Crystal, System, Functional, Remark, Onset energy of the oxygen K-edge NEXAFS spectrum at the 0.25 Mb level [eV], Center of mass of the O K-edge XAS spectrum between 528 and 548 eV [eV], Position of the 1st of 3 absorption peaks at the O K edge [eV], Absorption peak position E_peak at the O K edge (peak 2 of 3) [eV], Photon energy at the 3rd of 3 O K-edge absorption maxima [eV]
InGaZnO₄ (amorphous), "O atom (of a hydroxyl; neighbours Ga at 1.88 Å (which has 4 O), Zn at 2.06 Å (5 O); H at 0.992 Å; 0.99 Å from the defect) at interstitial H (charge +1; as a hydroxyl; nearest metals Zn at 2.3 Å, Ga at 2.4 Å, Zn at 2.8 Å, In at 3.0 Å and Ga at 3.1 Å), spectral broadening 1 eV, measured ZnO peak used as the energy calibration standard", r2SCAN with half a core hole, such values missed their lab check; a learned potential made the glass; the structure isn't a minimum in HSE06; includes a lasting rearrangement of the glass, 534.02, 540.07, 535.3, 537.6, 540.4